r²SCAN gives an ultrathin sheet of WMoS₃Se (remark: doubtful) an electron affinity of 4.33 eV. PBEsol predicts that a Cs₂ThH₂S₄(1 1 0) slab in P1̄ (13.1 Å thick film) has an electron affinity of 2.26 eV.